compound; symmetry; system; method; remark; surface energy [J m⁻²]
Pt7Au2; P-31m; (0001) surface, 13.7 Å film; EAM (force field); -; 1.64
Zn4SSe3; P3m1; (11-20) surface, 3.9 Å film; PBEsol; -; 0.33
ordered Hg0.6Zn0.4Te; C2; (100) face, 5.0 Å thick; vdW-DF3-opt2; doubtful: it includes the strain energy of another functional's geometry; 0.39
galena (PbS); -; (110) face, 6.3 Å thick; r²SCAN; -; 0.66